Simulation summary

SOGGA gives BaAuAl$_{6}$ (space group P4/mmm, #123) (remark: without LO-TO splitting) a highest zone-center phonon of 387 cm⁻¹.